Simulation summary

gallium zinc oxide (amorphous, 1 Ga per 5 Zn), O atom (bonded to 1 Ga and 2 Zn at 1.88 to 1.95 Å), melt-quench model no. 5, without defects / r²SCAN with semicore states (remark: such values missed their lab check; a learned potential made the glass) / ¹⁷O quadrupolar coupling constant C_Q: 4.63 MHz
gallium zinc oxide (amorphous, 1 Ga per 2 Zn), O atom (of a hydroxyl; neighbours Ga at 1.89 Å (which has 4 O), Zn at 2.03 Å (4 O); H at 0.999 Å; 1.0 Å from the defect) at interstitial H (charge +1; as a hydroxyl; nearest metals Ga at 2.4 Å, Zn at 2.4 Å, Zn at 2.5 Å, Zn at 2.9 Å and Zn at 3.0 Å) / r²SCAN (remark: such values missed their lab check; a learned potential made the glass; includes a lasting rearrangement of the glass) / ¹⁷O quadrupolar coupling constant C_Q: 6.60 MHz / quadrupole asymmetry parameter η: 0.46
amorphous Ga-Zn oxide (Ga:Zn = 1:1), O atom (bonded to 1 Ga and 3 Zn; 3.42 Å from the defect) at an O vacancy (charge +2; the missing O was bonded to 2 Ga and 1 Zn; nearest metals Ga at 1.7 Å, Ga at 2.0 Å, Zn at 2.3 Å, Ga at 2.6 Å and Ga at 2.7 Å) / HSE06 on r²SCAN geometries (remark: such values missed their lab check; a learned potential made the glass) / ¹⁷O quadrupolar coupling constant C_Q: -3.32 MHz
amorphous In-Ga-Zn-O (In:Ga:Zn = 2:3:1), O atom (bonded to 2 In and 1 Ga; 3.28 Å from the defect) at interstitial H (charge -1; as a hydroxyl; nearest metals Zn at 2.3 Å, Ga at 2.5 Å, In at 2.7 Å, In at 3.0 Å and Ga at 3.1 Å) / r²SCAN (remark: such values missed their lab check; a learned potential made the glass; it may ionize in a larger cell; metals trap two of the electrons, and in HSE06 such forms are almost never as stable as charge +1; includes a lasting rearrangement of the glass) / ¹⁷O quadrupolar coupling constant C_Q: 5.20 MHz / quadrupole asymmetry parameter η: 0.48